Simulation summary

pseudomorphic Si0.5Ge0.5 on Si(001), Ge atom (bonded to 1 Si at 2.41 Å and 2 Ge at 2.46 to 2.52 Å; 2.1 Å from the defect's centre; 6.2 Å into the Si0.5Ge0.5 from the interface) at a Si vacancy (charge -1; spin moment 1 μB; 4.9 Å into the Si0.5Ge0.5 from the interface) in a stack by HSE06 ΔSCF (remark: atoms' shifts narrowly missed their lab check; one small model of the interface; the mean of any spin-split line) => core-level Ge 2p binding-energy shift (relative to the mean line inside the Si0.5Ge0.5 without the defect) -0.74 eV
diamond-cubic Ge in Fd-3m, Al on Ge's site next to Bi on Ge's site, at the measured lattice, charge 0, atom: Ge with 1 Al at 2.42 Å and 3 Ge at 2.44 Å, 2.4 Å from the defect by PBEsol ΔSCF on r2SCAN geometries (remark: such values missed their lab check; one k-point can split like atoms by about 0.3 eV) => core-level Ge 2p binding-energy shift (relative to the perfect crystal) -0.33 eV